DFT results

PET-MAD (a learned potential) predicts that a Σ13(134) grain boundary in Cu with its roomy atom taken out and its tight atom taken out has a ΔE_seg per defect of -1.18 eV and an excess volume of 0.272 Å.